{"compound": "orthorhombic ScW₅", "space_group": "Cmmm, #65", "method": "HSE03+SOC", "calculated band gap [eV]": 0.0}
{"compound": "BeZn4SeTe4", "space_group": "Imm2", "system": "-0.75% biaxial strain in the (001) plane", "method": "HSE06", "calculated band gap [eV]": 2.3}